[HSE06 hybrid DFT] zinc-blende GaAs (F-43m), N on As's site next to O on As's site, charge 0, spin 1/2, about Cs symmetry, nucleus: As with 4 Ga at 2.45 to 2.46 Å, 6.28 Å from the atom with the most spin, mean of 2 alike (remark: this charge is never the stable one; the isotropic part lacks core polarization; in a test radical the isotropic part was over 25% off the all-electron value): principal HFCC A(⁷⁵As), smallest in magnitude = 31.9 MHz, intermediate-magnitude principal value of the ⁷⁵As hyperfine tensor = 32.8 MHz, ⁷⁵As A-tensor principal value A_3 (ordered by increasing magnitude) = 47.6 MHz